First-principles data

r2SCAN meta-GGA run on amorphous In-Ga oxide (In:Ga = 1:1), In atom (with a share of the trapped electrons; neighbours O at 2.02, 2.16, 2.38 and 2.53 Å; nearest metal In at 2.94 Å; 1.75 Å from the defect) at an O vacancy (charge 0; the missing O was bonded to 4 In; nearest metals In at 1.7 Å, In at 2.1 Å, In at 2.5 Å, In at 2.6 Å and Ga at 3.8 Å) (remark: such values missed their lab check, which had only other elements; a learned potential made the glass; includes a lasting rearrangement of the glass) finished: ¹¹⁵In NMR quadrupolar coupling parameter C_Q = -400 MHz, quadrupole asymmetry parameter η = 0.45
r2SCAN with semicore states run on amorphous In-Ga-Zn oxide (In:Ga:Zn = 3:1:2), In atom (bonded to 6 O at 2.08 to 2.36 Å), defect-free, quenched sample 6 (remark: such values missed their lab check, which had only other elements; a learned potential made the glass) finished: ¹¹⁵In NMR quadrupolar coupling parameter C_Q = 233 MHz
r2SCAN meta-GGA run on amorphous multicomponent oxide with In, Ga and Zn cations in a mole ratio of 2:1:3, In atom (bonded to 6 O; to 5 O without the defect; 3.81 Å from the defect) at an O vacancy holding two H (charge 0; as two H on metals; the missing O was bonded to 1 In and 2 Zn; nearest metals Zn at 2.2 Å, In at 2.2 Å, Zn at 2.4 Å, In at 2.9 Å and Zn at 3.2 Å) (remark: such values missed their lab check, which had only other elements; a learned potential made the glass; the sign means little, as η is near 1) finished: ¹¹⁵In NMR quadrupolar coupling parameter C_Q = 161 MHz, quadrupole asymmetry parameter η = 0.91
r2SCAN meta-GGA run on a-InGaO (In:Ga = 3:1), In atom (bonded to 5 O and 1 H; to 6 O without the defect; 2.05 Å from the defect) at an O vacancy holding two H (charge +2; as one H on metal and a hydroxyl; the missing O was bonded to 2 In and 2 Ga; nearest metals Ga at 2.0 Å, In at 2.2 Å, Ga at 2.2 Å, In at 2.7 Å and Ga at 3.4 Å) (remark: such values missed their lab check, which had only other elements; a learned potential made the glass) finished: ¹¹⁵In NMR quadrupolar coupling parameter C_Q = -200 MHz, quadrupole asymmetry parameter η = 0.50
LAK on r2SCAN geometries run on InGaZnO₄ (amorphous), In atom (bonded to 6 O; 3.56 Å from the defect) at interstitial H (charge -1; as a hydroxyl; nearest metals Ga at 2.4 Å, Zn at 2.7 Å, In at 2.7 Å, Ga at 2.9 Å and Ga at 3.0 Å) (remark: such values missed their lab check, which had only other elements; a learned potential made the glass; metals trap two of the electrons, and in HSE06 such forms are almost never as stable as charge +1; includes a lasting rearrangement of the glass) finished: ¹¹⁵In NMR quadrupolar coupling parameter C_Q = 262 MHz
HSE06 on r2SCAN geometries run on amorphous multicomponent oxide with In, Ga and Zn cations in a mole ratio of 2:1:2, In atom (bonded to 5 O; to 6 O without the defect; 2.69 Å from the defect) at an O vacancy (charge +2; the missing O was bonded to 1 In and 2 Ga; nearest metals Ga at 2.6 Å, In at 2.7 Å, Ga at 2.8 Å, Zn at 3.3 Å and Ga at 3.3 Å) (remark: such values missed their lab check, which had only other elements; a learned potential made the glass; the sign means little, as η is near 1) finished: ¹¹⁵In NMR quadrupolar coupling parameter C_Q = 308 MHz
HSE06 on r2SCAN geometries run on amorphous In-Ga-Zn oxide (In:Ga:Zn = 5:1:6), In atom (bonded to 5 O; to 6 O without the defect; 2.22 Å from the defect) at an O vacancy (charge 0; the missing O was bonded to 3 In; nearest metals In at 1.3 Å, In at 2.2 Å, In at 3.0 Å, Zn at 3.3 Å and In at 3.3 Å) (remark: such values missed their lab check, which had only other elements; a learned potential made the glass; includes a lasting rearrangement of the glass) finished: ¹¹⁵In NMR quadrupolar coupling parameter C_Q = -219 MHz
LAK on r2SCAN geometries run on amorphous In-Ga-Zn oxide (In:Ga:Zn = 2:1:1), In atom (with a share of the trapped electrons; neighbours O at 2.11, 2.18, 2.26 and 2.40 Å; nearest metal In at 3.18 Å; 1.63 Å from the defect) at an O vacancy (charge 0; the missing O was bonded to 2 In and 1 Ga; nearest metals In at 1.6 Å, In at 1.8 Å, In at 2.7 Å, Ga at 2.8 Å and Ga at 3.4 Å) (remark: such values missed their lab check, which had only other elements; a learned potential made the glass) finished: ¹¹⁵In NMR quadrupolar coupling parameter C_Q = -205 MHz, quadrupole asymmetry parameter η = 0.26
LAK on r2SCAN geometries run on a-InGaO (In:Ga = 1:2), In atom (bonded to 5 O; 2.63 Å from the defect) at interstitial H (charge -1; as a hydroxyl; nearest metals In at 2.6 Å, In at 2.7 Å, Ga at 2.9 Å, Ga at 3.0 Å and Ga at 3.2 Å) (remark: such values missed their lab check, which had only other elements; a learned potential made the glass; metals trap two of the electrons, and in HSE06 such forms are almost never as stable as charge +1; includes a lasting rearrangement of the glass; the sign means little, as η is near 1) finished: ¹¹⁵In NMR quadrupolar coupling parameter C_Q = 307 MHz
r2SCAN meta-GGA run on amorphous multicomponent oxide with In, Ga and Zn cations in a mole ratio of 3:1:1, In atom (with a share of the trapped electrons; neighbours O at 2.17, 2.17, 2.18 and 2.40 Å; nearest metal Zn at 2.75 Å; 1.66 Å from the defect) at an O vacancy (charge 0; the missing O was bonded to 2 In and 2 Zn; nearest metals In at 1.7 Å, Zn at 2.1 Å, In at 2.2 Å, Zn at 2.6 Å and Ga at 3.2 Å) (remark: such values missed their lab check, which had only other elements; a learned potential made the glass) finished: ¹¹⁵In NMR quadrupolar coupling parameter C_Q = 205 MHz, quadrupole asymmetry parameter η = 0.48
r2SCAN meta-GGA run on a-InZnO (In:Zn = 1:3), In atom (bonded to 5 O; to 6 O without the defect; 2.42 Å from the defect) at an O vacancy holding one H (charge +1; as H on metal; the missing O was bonded to 1 In and 3 Zn; nearest metals Zn at 2.0 Å, Zn at 2.0 Å, In at 2.4 Å, Zn at 2.4 Å and Zn at 3.2 Å) (remark: such values missed their lab check, which had only other elements; a learned potential made the glass) finished: ¹¹⁵In NMR quadrupolar coupling parameter C_Q = 309 MHz, quadrupole asymmetry parameter η = 0.03
r2SCAN meta-GGA run on amorphous multicomponent oxide with In, Ga and Zn cations in a mole ratio of 10:1:1, In atom (bonded to 6 O; 2.65 Å from the defect) at interstitial H (charge -1; as a hydroxyl; nearest metals In at 2.4 Å, In at 2.5 Å, In at 2.6 Å, In at 2.9 Å and In at 3.1 Å) (remark: such values missed their lab check, which had only other elements; a learned potential made the glass; it may ionize in a larger cell; metals trap two of the electrons, and in HSE06 such forms are almost never as stable as charge +1) finished: ¹¹⁵In NMR quadrupolar coupling parameter C_Q = 176 MHz, quadrupole asymmetry parameter η = 0.72
LAK on r2SCAN geometries run on amorphous multicomponent oxide with In, Ga and Zn cations in a mole ratio of 1:1:2, In atom (bonded to 5 O at 2.09 to 2.37 Å), defect-free quenched configuration #3 (remark: such values missed their lab check, which had only other elements; a learned potential made the glass) finished: ¹¹⁵In NMR quadrupolar coupling parameter C_Q = -230 MHz
r2SCAN meta-GGA run on amorphous In2O3, In atom (bonded to 6 O; 2.87 Å from the defect) at an O vacancy holding two H (charge 0; as two H on metals; the missing O was bonded to 4 In; nearest metals In at 2.0 Å, In at 2.2 Å, In at 2.3 Å, In at 2.6 Å and In at 3.7 Å) (remark: such values missed their lab check, which had only other elements; a learned potential made the glass) finished: ¹¹⁵In NMR quadrupolar coupling parameter C_Q = 155 MHz, quadrupole asymmetry parameter η = 0.70
HSE06 on r2SCAN geometries run on a-InZnO (In:Zn = 2:1), In atom (bonded to 4 O and 1 H; to 5 O without the defect; 2.22 Å from the defect) at an O vacancy holding two H (charge 0; as two H on metals; the missing O was bonded to 4 In; nearest metals In at 2.1 Å, In at 2.2 Å, In at 2.7 Å, In at 3.0 Å and In at 3.5 Å) (remark: such values missed their lab check, which had only other elements; a learned potential made the glass; the structure isn't a minimum in HSE06) finished: ¹¹⁵In NMR quadrupolar coupling parameter C_Q = 197 MHz
LAK on r2SCAN geometries run on amorphous multicomponent oxide with In, Ga and Zn cations in a mole ratio of 1:2:1, In atom (bonded to 5 O; 3.67 Å from the defect) at an O vacancy (charge +2; the missing O was bonded to 1 Ga and 3 Zn; nearest metals Zn at 2.2 Å, Zn at 2.4 Å, Ga at 2.7 Å, Zn at 2.9 Å and In at 3.5 Å) (remark: such values missed their lab check, which had only other elements; a learned potential made the glass) finished: ¹¹⁵In NMR quadrupolar coupling parameter C_Q = -134 MHz